Calculations on Zr3Ni4Ge4 (space group Immm) with PBEsol yield a V/N of 14.7 Å^3/atom. With LDA, we obtain for Sc2TiN3 (space group Cmmm) an average DOS within approximately ±0.4 eV of the Fermi level of 0.222 states/eV per atom. With PBEsol, we obtain for Pb2Hg3Se2Te3 (space group C2/m) an average DOS within approximately ±0.2 eV of the Fermi level of 0.261 states/eV per atom. Calculations on K2MgCl2I2 (space group I4/mmm) (pressure: 2 GPa) with MN12-SX yield a calculated bandgap of 5.09 eV. With BEEF-vdW, we obtain for Sb4S2SeTe3 (space group Imm2) a V/N of 30.5 Å^3/atom. With HISS, we obtain for MgAg2Cd (space group P4/mmm) (remark: doubtful) an avg. Fermi velocity vF of 12.83 10⁵ m/s. Calculations on PtCuAl (space group Imma) with PBEsol yield a heat of formation of -0.44 eV/atom. Calculations on NpAlGa (space group P3m1) with HSE06 (remark: doubtful: it includes the strain energy of another functional's geometry) yield an energy relative to the P6/mmm ordering with 20% unlike pairs of -2.659 meV atom⁻¹. Calculations on VNi6Ge6 (space group P6/mmm) (in the HfNi6Ge6 lattice) with PBEsol yield a polycrystalline transverse sound velocity of 2.918 km s⁻¹ and a θD from the mean sound velocity of 411.7 K. Calculations on CsK2Cr3Te6 (space group C2/m) (ferromagnetic) with PBEsol yield a magnetic moment of 0.75 μ_B/atom. Calculations on RbCO (space group I4/mmm) with PBEsol (remark: doubtful) yield a hole effective mass (harmonic mean over directions) of 2.573 m_e. Calculations on Hf2ZrN2 (space group R3m) (pressure: 10 GPa) with HSE06 yield an average DOS within approximately ±0.2 eV of the Fermi level of 0.216 states/eV per atom.